Computed values

Q: What does rev-vdW-DF2 give for Ga₂SbF (space group P6̄m2, #187)?
A: The density of states within about 0.2 eV of the Fermi energy is 0.205 states/eV per atom.

Task: estimate the SCAN result for rutile niobium(IV) oxide (space group P4₂/mnm, #136).
Answer: density of states within about 0.2 eV of the Fermi energy 0.472 states/eV per atom

Task: estimate the PBE result for Co3NiSi4 (space group R3) (at 4 GPa).
Answer: density of states within about 0.2 eV of the Fermi energy 0.395 states/eV per atom

Task: estimate the PBE+rVV10L result for α-elemental gallium (biaxial ε∥ = +3.6%, (100) plane).
Answer: density of states within about 0.2 eV of the Fermi energy 0.228 states/eV per atom, energy relative to the unstrained structure 10.07 meV per atom and ⟨σ∥⟩ (tension positive) 2.403 GPa

Task: estimate the r²SCAN+rVV10 result for MnTa₂Fe (space group P4/mmm, #123).
Answer: density of states within about 0.2 eV of the Fermi energy 0.572 states/eV per atom, ⟨vF⟩ 3.959 10⁵ m/s, spin polarization near EF 57.67 % and largest local spin magnetic moment μ_spin 1.354 μ_B

Task: estimate the LDA (VWN) result for Ni3Ag4 (space group I4/mmm) (remark: doubtful: the run may have ended in a false, metastable or unconverged electronic or spin state).
Answer: density of states within about 0.2 eV of the Fermi energy 1.127 states/eV per atom and largest local spin magnetic moment μ_spin 0.000 μ_B

Q: What does PBE give for Ba₂Sb (space group I4/mmm, #139)?
A: The density of states within about 0.2 eV of the Fermi energy is 0.664 states/eV per atom.

Task: estimate the LDA result for ordered LiIn₀.₅Ga₀.₅ (space group P6₃/mmc, #194) (under 2 GPa pressure).
Answer: density of states within about 0.2 eV of the Fermi energy 0.097 states/eV per atom

Q: What does PBE give for C15 CaNi₂ (under 1.5 GPa pressure)?
A: The density of states within about 0.2 eV of the Fermi energy is 0.909 states/eV per atom.

Q: What does WC give for WVN₂ (space group Pmm2, #25)?
A: The density of states within about 0.2 eV of the Fermi energy is 0.471 states/eV per atom and the ⟨vF⟩ is 3.895 10⁵ m/s.

Q: What does rVV10 give for Pd3Au2CuSn2 (space group Pmm2)?
A: The density of states within about 0.2 eV of the Fermi energy is 0.374 states/eV per atom.

Task: estimate the PBE result for MgCu2 (space group I4/mmm) (+3% uniaxial strain along [100]).
Answer: density of states within about 0.2 eV of the Fermi energy 0.321 states/eV per atom, ⟨vF⟩ 10.45 10⁵ m/s and longitudinal stress in uniaxial tension (+) or compression (−) -0.306 GPa

Task: estimate the LDA result for HfMoCSi (space group R3m, #160).
Answer: density of states within about 0.2 eV of the Fermi energy 0.365 states/eV per atom and ⟨vF⟩ 3.374 10⁵ m/s

Q: What does PBE+D3(BJ) give for TiMoS2Se2 (space group P3m1) (remark: doubtful)?
A: The density of states within about 0.2 eV of the Fermi energy is 0.215 states/eV per atom.

Task: estimate the LDA result for Sn4C3Ge (space group P3m1).
Answer: density of states within about 0.2 eV of the Fermi energy 0.228 states/eV per atom

Task: estimate the LDA result for Li₂AuP (space group P6₃/mmc, #194) (biaxial ε∥ = -1.2%, (0001) plane).
Answer: density of states within about 0.2 eV of the Fermi energy 0.081 states/eV per atom

Q: What does PBEsol give for L12 Fe₃Pt?
A: The density of states within about 0.2 eV of the Fermi energy is 1.151 states/eV per atom, the ⟨vF⟩ is 3.164 10⁵ m/s, the spin polarization near EF is -40.60 % and the largest local spin magnetic moment μ_spin is 2.604 μ_B.
Experimentally, it has an ordered moment of 2.7 μB (Cu3Au type, for Fe, 4.2 K, atomically ordered).

Q: What does LDA give for NbVP₂ (space group Imm2, #44) (biaxial ε∥ = -3%, (001) plane)?
A: The density of states within about 0.2 eV of the Fermi energy is 0.301 states/eV per atom and the ⟨vF⟩ is 2.667 10⁵ m/s.

Task: estimate the PBEsol result for La₂FeScO₆ (space group P4/mmm, #123).
Answer: density of states within about 0.2 eV of the Fermi energy 0.400 states/eV per atom and spin polarization near EF -77.44 %

Q: What does PBEsol give for CaFeCoBi2 (space group I-4m2)?
A: The density of states within about 0.2 eV of the Fermi energy is 0.883 states/eV per atom, the spin polarization near EF is -57.65 % and the largest local spin magnetic moment μ_spin is 2.794 μ_B.

Task: estimate the PBEsol result for an ultrathin sheet of rhenium ditelluride (ReTe₂).
Answer: density of states within about 0.2 eV of the Fermi energy 0.707 states/eV per atom

Task: estimate the LDA (VWN) result for MgCrPBr (space group Pmm2, #25).
Answer: density of states within about 0.2 eV of the Fermi energy 0.405 states/eV per atom, ⟨vF⟩ 2.786 10⁵ m/s, spin polarization near EF 99.95 % and largest local spin magnetic moment μ_spin 3.324 μ_B

Q: What does PBE give for tantalum disulphide (TaS₂) (space group Pnnm, #58)?
A: The density of states within about 0.2 eV of the Fermi energy is 0.540 states/eV per atom.

Task: estimate the WC result for TiAl₂ (space group Cmmm, #65) ([001] axis strained uniaxially by +2.25%).
Answer: density of states within about 0.2 eV of the Fermi energy 0.438 states/eV per atom